DFT results

According to r2SCAN+rVV10, Cl-site I in cubic TlMnCl3 (1 in every 18 substituted) (remark: doubtful: it includes the strain energy of another functional's geometry) has a ΔE_sub of 1.27 eV.
According to SCAN+rVV10, Cu-site Hg in Cu2GaAlTe4 [I-42m] (1 in every 8 substituted) (remark: doubtful: it includes the strain energy of another functional's geometry) has a ΔE_sub of 0.71 eV.